- α-quartz O2Si, S-Zr pair (S_O–Zr_Si): r2SCAN meta-GGA (remark: the host may rearrange around S_O–Zr_Si(+2)) transition level above valence band (+2/+1) 0.46 eV
- orthorhombic CdSTe4Zn4 (space group Imm2), Al atom occupying a Zn lattice site (Al_Zn), site 4d at 0 0.41 0.05: r2SCAN+rVV10 with HSE06 band edges transition level above valence band (+1/0) 2.00 eV, transition level below conduction band (+1/0) 0.02 eV
- orthorhombic Ca2HfO4 (space group Pbam), O vacancy defect (v_O), site 4g at 0.23 0.04 0: r2SCAN with HSE06 band edges (remark: further charges may be stable) transition level above valence band (+2/+1) 3.11 eV, transition level below conduction band (+2/+1) 2.36 eV, transition level above valence band (+1/0) 4.04 eV, transition level below conduction band (+1/0) 1.42 eV
- theta-Al2O3, N-N pair (N_O–N_O): r2SCAN meta-GGA transition level above valence band (+3/+2) 0.17 eV, transition level above valence band (+2/0) 0.66 eV, transition level above valence band (0/-2) 3.06 eV
- trigonal CuTe2Y (space group P3m1), Mg atom occupying an Y lattice site (Mg_Y): r2SCAN+rVV10 with HSE06 band edges transition level above valence band (0/-1) 0.02 eV, transition level below conduction band (0/-1) 1.10 eV
- rock-salt MgSe (space group Fm-3m), As atom occupying a Se lattice site (As_Se): r2SCAN with HSE06 band edges (remark: further charges may be stable) transition level above valence band (+3/+1) 0.33 eV, transition level below conduction band (+3/+1) 2.33 eV, transition level above valence band (+1/0) 0.47 eV, transition level below conduction band (+1/0) 2.19 eV, transition level above valence band (0/-1) 0.95 eV, transition level below conduction band (0/-1) 1.71 eV
- Bi2TeO6 (space group P21/c), interstitial Te: HSE06 hybrid DFT (remark: further charges may be stable) transition level above valence band (+4/+2) 2.18 eV, transition level below conduction band (+4/+2) 2.73 eV, transition level above valence band (+2/+1) 2.77 eV, transition level below conduction band (+2/+1) 2.14 eV, transition level above valence band (+1/0) 2.77 eV, transition level below conduction band (+1/0) 2.14 eV
- AgAlO2 (space group P63/mmc), Si on Al's site: DD-RSH-CAM (remark: further charges may be stable) transition level above valence band (+1/0) 3.46 eV, transition level below conduction band (+1/0) 0.07 eV
- orthorhombic AlGa2N3 (space group Imm2), Gd atom occupying a Ga lattice site (Gd_Ga): r2SCAN with HSE06 band edges (remark: 4f levels left out) transition level above valence band (+1/0) 0.26 eV, transition level below conduction band (+1/0) 3.50 eV
- cubic BN, C atom occupying a N lattice site (C_N): HSE06 hybrid DFT transition level above valence band (+1/0) 0.31 eV, transition level below conduction band (+1/0) 5.48 eV, transition level above valence band (0/-1) 1.00 eV, transition level below conduction band (0/-1) 4.79 eV
- monoclinic ordered Mg0.125Zn0.875O (space group Cm), Nd atom occupying a Zn lattice site (Nd_Zn), site 2a at 0.09 0 0.67: r2SCAN with HSE06 band edges (remark: 4f levels left out) transition level above valence band (+1/0) 2.77 eV, transition level below conduction band (+1/0) 0.04 eV
- orthorhombic OSn (space group Pmn21), F atom occupying an O lattice site (F_O): r2SCAN+rVV10 with HSE06 band edges transition level above valence band (+1/-1) 1.75 eV, transition level below conduction band (+1/-1) 0.33 eV
- orthorhombic N2SiZn, N-on-Zn antisite defect (N_Zn): r2SCAN with HSE06 band edges transition level above valence band (+2/+1) 0.85 eV, transition level below conduction band (+2/+1) 4.00 eV, transition level above valence band (+1/0) 1.95 eV, transition level below conduction band (+1/0) 2.90 eV, transition level above valence band (0/-1) 2.23 eV, transition level below conduction band (0/-1) 2.62 eV
- C (space group Fd-3m), Mg on C's site next to a vacancy of C: r2SCAN meta-GGA (remark: Mg_C–v_C(-3) may not be converged) transition level above valence band (-2/-3) 3.79 eV
- β-B3H12Y, Zr atom occupying an Y lattice site (Zr_Y): HSE06 hybrid DFT transition level above valence band (+1/0) 4.20 eV, transition level below conduction band (+1/0) 1.70 eV, transition level above valence band (0/-1) 5.85 eV, transition level below conduction band (0/-1) 0.05 eV
- monoclinic O2Zr (space group P21/c), C-Ta pair (C_O–Ta_Zr): PBE0 (remark: the host may rearrange around C_O–Ta_Zr(+7); C_O–Ta_Zr(+7) may not be converged) transition level above valence band (+7/+5) 2.41 eV